Computed values

a-InGaZnO4 cooled at a rate of 3 × 10¹² K/s, O atom (bonded to 2 In and 1 Ga; 2.94 Å from the defect) at an O vacancy holding one H (charge +1; as H on metal; the missing O was bonded to 3 In and 1 Zn; nearest metals Zn at 2.0 Å, In at 2.0 Å, In at 2.7 Å, In at 3.1 Å and Ga at 3.3 Å) | r2SCAN (remark: such values missed their lab check; a learned potential made the glass) | C_Q (e²qQ/h) of ¹⁷O 5.48 MHz | asymmetry parameter η of the electric field gradient tensor 0.10